Calculated properties

According to r²SCAN, Ba2SiP4 in No. 122 has an ε_elec from r2SCAN of 9.03. At the r2SCAN+U level, CdNiAlO4 (cadmium nickel aluminum oxide) in No. 15 shows a formation enthalpy of -1.93 eV per atom. According to r2SCAN+rVV10, BeZn2P2 (beryllium zinc phosphide) in No. 137 has a calculated band gap of 0.74 eV. According to r2SCAN+rVV10, Rb5Pb2Cr4O8 (rubidium lead chromium oxide) in No. 8 (remark: the magnetic order is undecided) has a net magnetic moment μ of 0.42 μB/atom. According to r²SCAN, the V-Ni-Sn compound V6NiSn in No. 200 has a maximum atomic magnetic moment μ_max of 0.46 μ_B, a μ_0M_s of 0.40 T, a Fermi-level spin polarization magnitude of 21 % and a FM stabilisation energy against the most favourable competing order of 10 meV per magnetic atom. According to PET-MAD, harmonic (on a structure that the potential relaxed and DFT didn't), MgIrB in P6222 (element: Mg) has a frequency of the softest zone-centre optic mode with a machine-learning interatomic potential (negative when imaginary) of -6 cm-1, a MLIP highest zone-center phonon frequency without the non-analytical correction of 694 cm-1, a phonon ω_min over cell-doubling q (ML potential, < 0 if imaginary) of -8 cm-1, a most negative phonon frequency (MLIP, 0 if no imaginary modes) of -8 cm-1 and a MLIP maximum phonon frequency of 718 cm-1. At the r²SCAN level, cubic ruthenium ditelluride shows a net magnetic moment μ of 0.00 μB/atom. At the r2SCAN+rVV10 level, CaNi(OH)6 in No. 146 shows a net magnetic moment μ of 0.00 μB/atom. According to r²SCAN, the Ba-Ca-La-Ru compound Ba2Ca5LaRu in No. 63 has a density of 3.11 g/cm^3, a signed distance to the hull of all other phases (positive above) of 12 meV atom⁻¹, a cohesive energy per atom of 2.80 eV per atom and a D(E_F) of 1.01 per eV per atom. According to r²SCAN, rubidium lead fluoride (RbPbF3) in No. 148 has a volume per atom of 21.1 Å^3/atom. According to r2SCAN+rVV10, Tl2Pb3Se4 in P-3m1 has a net magnetic moment μ of 0.00 μB/atom. At the HSE level, LiNi3O4 (lithium nickel oxide) in No. 98 shows a density of 5.87 g/cm^3. At the r²SCAN level, RaSrHf2O6 (radium strontium hafnium oxide) in No. 51 shows a net magnetic moment μ of 0.00 μB/atom. According to HSE, K2HgI4 (potassium mercury iodide) in No. 227 has a calculated band gap of 2.64 eV. According to r2SCAN+U+rVV10, Fe4O5Cl2 in Immm has a maximum atomic magnetic moment μ_max of 3.93 μ_B, a μ_0M_s of 0.00 T and a FM stabilisation energy against the most favourable competing order of -196.2 meV per magnetic atom. At the r²SCAN level, Ca3Mg3N4 (calcium magnesium nitride) in No. 156 shows an ε_elec from r2SCAN of 5.58. At the r²SCAN level, K2W3Mo3Se6 (potassium tungsten molybdenum selenide) in No. 6 shows a calculated band gap of 0.08 eV. At the r²SCAN level, K2PH2 in Imm2 shows a net magnetic moment μ of 0.00 μB/atom. At the HSE level, Na2BeO2 in Ibam shows a calculated band gap of 5.48 eV. At the PBEsol+DMFT at 600 K with a fixed double counting level, V3PS3 in No. 176 (double counting: fixed, kelvin: 600) shows a magnetic-ion PDOS normalized to the total DOS at the poorer DMFT gap edge (0 when the gap is absent or determined by a wide band) of 0.0 %. At the HSE level, AgScSe2 (silver scandium selenide) in No. 166 shows a calculated band gap of 1.81 eV. At the HSE level, Cs3TmO3 in C2/m (remark: 4f levels left out) shows a calculated smallest direct band-gap energy E_g,dir of 3.74 eV. According to r2SCAN+U, Ba2UHfO6 (barium uranium hafnium oxide) in No. 12 has a density of 8.19 g/cm^3 and a signed distance to the hull of all other phases (positive above) of 14 meV atom⁻¹. According to rev-vdW-DF2, Ba3PtI4 (barium platinum iodide) in No. 164 has a volume per atom of 45.1 Å^3/atom.